Simulation summary

bare NiSi(010), in the setting Pnma, whose b is the shortest axis, reaction MoCl5 → MoCl4* + Cl* at a full inhibitor layer of (dimethylamino)trimethylsilane (bound by SiMe3(NMe2) → SiC5H14N* + ½ H2; 0.9 per nm²), 1.13 nm² cell; optB88-vdW//r²SCAN+rVV10 (remark: not checked against measurements; an unconfirmed saddle; the slab has a lower form); ETS relative to the separated reactants -3.26 eV
short-circuited SrMoO3/PbTiO3/SrMoO3 (001) capacitor with a tetragonal P4mm film and MoO2-terminated electrodes, 17 cation planes thick, ending in PbO, cubic perovskite SrMoO3 strained to fit the film, abrupt single-domain model, planes counted from the interface that the polarization points away from; r²SCAN+rVV10 (remark: not checked against measurements); Fermi-level density of states of cation layer 7 0.0013 per eV per cation; Fermi-level density of states of cation layer 8 0.14 per eV per cation; Fermi-level density of states of cation layer 9 0.0033 per eV per cation; Fermi-level density of states of cation layer 10 0.37 per eV per cation; Fermi-level density of states of cation layer 11 0.0055 per eV per cation; Fermi-level density of states of cation layer 12 0.62 per eV per cation
LiIrGa2 in Fm-3m, #225; TASK (remark: not checked against measurements); specific Sharvin conductance, (001) plane 0.896 ×10¹⁵ S/m²; specific Sharvin conductance, (110) plane 0.880 ×10¹⁵ S/m²; specific Sharvin conductance, (111) plane 0.888 ×10¹⁵ S/m²; direction-averaged specific Sharvin conductance 0.890 ×10¹⁵ S/m²
the gas-phase reaction Si(tBu)Cl3 → SiCl3 + tBu; CCSD(T)//PBE0-D3(BJ); BDE at 298 K 364.4 kJ/mol
α-cristobalite SiO2(101) with 4.9 single silanols per nm², F atom (bonded to Ge) of intact adsorbed GeF4, coverage 0.61 per nm²; PBEsol ΔSCF on r²SCAN+rVV10 geometries (remark: not checked against measurements; at best metastable, as a reacted form is lower); F 1s XPS chemical shift referenced to the F atom bonded to Ge in the free GeF4 molecule -2.26 eV
AlB2-type MgB2 in P6/mmm, #191; r²SCAN+SOC (remark: not checked against measurements); ρλ along the a axis at constant λ 8.58 ×10⁻¹⁶ Ω m²; c-axis ρ₀λ figure of merit in the constant-mean-free-path approximation 11.0 ×10⁻¹⁶ Ω m²; direction-averaged ρ₀λ product (constant mean free path approximation) 9.26 ×10⁻¹⁶ Ω m²
amorphous HfO2 on amorphous InGaZnO4, Hf atom (bonded to 5 O at 1.96 to 2.12 Å; 2.9 Å from the defect's centre; 2.2 Å into the amorphous HfO2 from the interface) at an O vacancy with added H (charge +3; 0.2 Å into the amorphous InGaZnO4 from the interface) in a stack; HSE06 ΔSCF (remark: atoms' shifts narrowly missed their lab check; one small model of the interface; includes a wider rearrangement of the stack; atoms move off their sites; the passivant doesn't stay bonded at the defect; the frozen core made Hf's shifts 21% too large in test molecules); ΔEB(Hf 4f) relative to the same atom in the defect-free system 0.20 eV
reduced-density amorphous InGaZnO4 (ρ = 5.24 g cm⁻³), O atom (bonded to 2 In, 1 Ga and 1 Zn; 3.18 Å from the defect) at an O vacancy (charge 0; the missing O was bonded to 2 In and 2 Zn; nearest metals In at 1.7 Å, Zn at 1.9 Å, In at 2.1 Å, Zn at 2.1 Å and Ga at 3.4 Å); DFT (r2SCAN) (remark: such values missed their lab check; a learned potential made the glass); ¹⁷O quadrupolar coupling constant C_Q -2.81 MHz; asymmetry ηQ of the quadrupole coupling tensor 0.30
bare ruthenium(0001), (diethylamino)trimethylsilane adsorbed, 1.01 nm² cell; transition-state theory on optB88-vdW//r²SCAN+rVV10 (remark: not checked against measurements); Arrhenius activation energy of molecular desorption at 250 °C 1.05 eV; log10 of the rate coefficient for molecular desorption in s⁻¹ at 150 °C 6.5; log10 of the rate coefficient for molecular desorption in s⁻¹ at 250 °C 8.9; log10 of the rate coefficient for molecular desorption in s⁻¹ at 350 °C 10.5; log10 of the rate coefficient for molecular desorption in s⁻¹ at 450 °C 11.6
(2×1)-reconstructed Si(100) with one H on every dimer atom after H→I exchange of 6.8 per nm², reaction H(surface) + HI(g) → I(surface) + H2(g), 1.18 nm² cell; rev-vdW-DF2//r²SCAN+rVV10 (remark: r2SCAN+rVV10 missed its lab check on metals); mean differential reaction energy over the range from zero to this coverage -0.79 eV; mean reaction energy between 5.1 nm⁻² and this coverage -0.51 eV
bixbyite In2O3 in Ia-3, interstitial O, charge +1, C1 symmetry; HSE06 at r²SCAN's lattice; length of the defect's O-O bond 1.311 Å
amorphous SiO2 (OH/Si = 1/6, modeled as Si36O75H6), one He atom, at one cell's bottleneck, in a ring of 11 Si and 11 O atoms, centred 1.54 Å from the nearest atom of the undisturbed glass, closest contact He to H 1.78 Å; r²SCAN+rVV10 (remark: not checked against measurements; the glass is a bond-switching model); ETS − E_gas for permeation (TS: highest point of the easiest path through the glass, gas: free-gas reference state) 0.22 eV; Ea for diffusion (highest transition state on the easiest route through the glass vs. the most stable site) 0.27 eV; zero-point contribution to the permeation barrier 0.04 eV